First-principles data

Rh2NiGe in Fm-3m, (110) surface, 4.2 Å slab; MACE-MPA-0 (machine-learned potential); surface energy 1.49 J m⁻²
Cu2PbTe3 in Cm; GGA-PBEsol; N(E) within ~0.4 eV of EF 0.529 states/eV per atom
VNi2Al in P4/mmm, (110) surface, 7.5 Å film; r2SCAN meta-GGA (remark: doubtful: it includes the strain energy of another functional's geometry); surface energy 2.17 J m⁻²
CdZnS2 in Pmm2, neutral Cd vacancy (VCd) (site 1 of 2), supercell of 24 atoms; PBEsol+D3(BJ) (remark: doubtful: the moment doesn't fit the electron count, so bands are partly filled on this k-mesh); total magnetic moment per cell 1.074 Bohr magnetons; largest single-site spin moment (m_max) 0.218 Bohr magnetons
Cr5Rh in P4/mmm; CHGNet 0.3.0 (machine-learned potential); volume per atom 12.2 Å^3/atom
Zr2TiC3 in I4/mmm, V substituting for Ti, 1 in 5; GGA-PBEsol; N(E) within ~0.4 eV of EF 0.207 states/eV per atom
Sr4FeSbO8 in Cmmm, neutral O vacancy (VO) (next to 1 Fe), supercell of 28 atoms; HSE06 hybrid DFT (remark: not the ground state; doubtful); theoretical maximum bandgap in the neighbourhood of the Fermi energy 0.886 eV
Sr2PtPd3Ga4 in P-4m2, Si atom occupying a Ga lattice site (SiGa) (site 1 of 3), 1 out of 16; GGA-PBEsol; substitutional energy -0.03 eV
chalcopyrite ZnSnAs2 in I-42d, Hf substituting for Zn, 1 in 8; r2SCAN meta-GGA; lattice parameter along the a axis 5.921 angstrom; unit cell dimension c 11.84 angstrom; average distance from the dopant site to its 4 nearest neighbors 2.573 angstrom; ΔV_atom/V_atom 2.551 %
orthorhombic-I zirconium(IV) oxide in Pbca, (010) surface, 10.0 Å slab; GGA-PBEsol; conduction band minimum below the vacuum level 3.60 eV [observed: ZrO2 (phase not stated): electron affinity = 2.4 eV]
YPt5As in P4/mmm; SCAN+rVV10; N(E) within ~0.4 eV of EF 0.253 states/eV per atom
FeGeOS in P212121, (010) surface, 3.6 Å slab; DFT-LDA; E_vac − E_VBM 4.58 eV
Na2LaO6I in R-3, N substituting for O, 1 in 18; r2SCAN meta-GGA; substitutional energy 4.94 eV
W2VReTe8 in Imm2; HSE06 hybrid DFT; theoretical bandgap 0.89 eV
HfTa4Nb2C7 in P-1, neutral Hf-on-Nb antisite, 28-atom cell; r2SCAN meta-GGA; N(E) within ~0.4 eV of EF 0.277 states/eV per atom
Ti3Pd5 in P4/mmm, In atom occupying a Ti lattice site (InTi) (next to 10 Pd and 4 Ti), 1 out of 12; SG4 (remark: doubtful: it includes the strain energy of another functional's geometry); substitutional energy 0.67 eV
K2AgAuSeS in Cm; r2SCAN+SOC; volume per atom 26.2 Å^3/atom
MgFeNi2C in P4/mmm; r2SCAN meta-GGA; total magnetic moment per atom 0.39 μB per atom
Ag2PdF4, (010) film, about 9 Å thick (on the ordered crystal's own axes), with Cl for the outermost F; BLYP; E_vac − E_VBM 5.55 eV
BaRu2O8 in C2/m; MACE-MPA-0 (machine-learned potential); wavenumber of the lowest-lying optical phonon at the Brillouin zone centre (negative if imaginary) -29.18 cm^-1
TlSnBr3 in R3c, Mg atom occupying a Tl lattice site (MgTl), 1 out of 6; DFT-LDA (remark: doubtful); total magnetic moment per cell 0.001 Bohr magnetons; largest single-site spin moment (m_max) 0.000 Bohr magnetons
Eu3B2O6 in R-3c; HSE06 hybrid DFT; theoretical maximum bandgap in the neighbourhood of the Fermi energy 2.442 eV; theoretical HOMO-LUMO gap 2.442 eV; largest single-site spin moment (m_max) 6.835 Bohr magnetons
Rb4Fe2S5 in P-1, neutral Cu at an interstitial site (Cu_{i}), supercell of 44 atoms; r2SCAN meta-GGA (remark: not the ground state); N(E) within ~0.4 eV of EF 0.256 states/eV per atom; spin polarization near EF 34.40 %; total magnetic moment per cell 37.66 Bohr magnetons; largest single-site spin moment (m_max) 3.673 Bohr magnetons
NbCuIn2 in P4/mmm; GGA-PBEsol; N(E) within ~0.4 eV of EF 0.318 states/eV per atom
CdSn3Se4 in R-3m; r2SCAN+SOC (remark: doubtful: it includes the strain energy of another functional's geometry); enthalpy of formation -0.46 eV atom⁻¹
Cd3ZnS2Te2 in P3m1, neutral antisite Cd on the Te sublattice (CdTe) (next to 4 Cd), 32-atom supercell, referenced to the pure elements; GGA-PBEsol; energy of formation 2.56 eV
NbPd5Al in P4/mmm, neutral Al self-interstitial (Al_{i}), 28-atom supercell, referenced to the pure elements; SG4 (remark: doubtful: it includes the strain energy of another functional's geometry); energy of formation -0.78 eV
Sr3YAu4Al4 in Pm; MACE-MPA-0 (machine-learned potential); transverse wave speed cT in a polycrystalline solid 1.739 km/s; Debye temperature derived from elastic moduli 202.7 K
SnGeSeTe in R3m, (010) surface, 10.4 Å slab; HISS; E_vac − E_VBM 4.82 eV
Ti3Cu in P4/mmm; GGA-PBEsol; N(E) within ~0.2 eV of EF 0.893 states/eV per atom; avg. Fermi velocity vF 2.239 10⁵ m/s
ZrRhZnIn in F-43m; SevenNet-l3i5 (machine-learned potential); wavenumber of the lowest-lying optical phonon at the Brillouin zone centre (negative if imaginary) 85.19 cm^-1
FeIr3Ga2 in P4/mmm, (101) surface, 11.4 Å film; HSE06 hybrid DFT (remark: doubtful: it includes the strain energy of another functional's geometry); surface energy 2.43 J m⁻²